Calculated properties

La$_3$ZnO [Imma, #74], point defect C$_\text{i}^{0}$, 30-site supercell by DFT (LDA) (remark: doubtful: the cell, or its vacuum, may be too small for this result) => density of states within about 0.4 eV of the Fermi energy 0.692 states/eV per atom